First-principles data

compound  space group  system  theory  remark  result
h-boron nitride  P6_3/mmc  C replacing B next to Mg replacing B, at the measured lattice, charge +1, spin 1/2, about C1 symmetry, nucleus: N with 2 B at 1.40 to 1.41 Å and 1 Mg at 1.94 Å, 2.66 Å from the atom with the most spin  r2SCAN on HSE06 geometries  in a test radical the isotropic part was over 25% off the all-electron value  isotropic part of the nitrogen-14 hyperfine tensor 44.4 MHz; nitrogen-14 anisotropic hyperfine parameter (A∥ − a)/2 14.7 MHz
2H-aluminium nitride  -  O replacing N next to Sc replacing Al, charge 0, spin 1/2, about C1 symmetry, nucleus: N with 4 Al at 1.87 to 1.90 Å, 3.6 Å from the atom with the most spin  r2SCAN on HSE06 geometries  in a test radical the isotropic part was over 25% off the all-electron value  isotropic part of the nitrogen-14 hyperfine tensor 28.6 MHz; nitrogen-14 anisotropic hyperfine parameter (A∥ − a)/2 1.73 MHz
wurtzite GaN  P63mc  interstitial Au, charge 0, spin 1/2, about C1 symmetry, nucleus: N with 3 Ga at 1.92 to 1.95 Å and 1 Au at 2.04 Å, 2.7 Å from the atom with the most spin  PBEsol on HSE06 geometries  -  isotropic part of the nitrogen-14 hyperfine tensor 29.1 MHz; nitrogen-14 anisotropic hyperfine parameter (A∥ − a)/2 5.19 MHz; quadrupolar coupling constant C_Q for nitrogen-14 1.40 MHz; Voronoi spin population of the atom 0.106 electrons
β-Si3N4  P63/m  vanadium (V, which isn't a vacancy) on Si's site, charge -2, spin 3/2, about Cs symmetry, nucleus: N with 2 Si at 1.63 to 1.65 Å and 1 V at 1.98 Å, 1.98 Å from the atom with the most spin, mean of 2 alike  r2SCAN on HSE06 geometries  in a test radical the isotropic part was over 25% off the all-electron value  isotropic part of the nitrogen-14 hyperfine tensor -2.12 MHz; nitrogen-14 anisotropic hyperfine parameter (A∥ − a)/2 0.33 MHz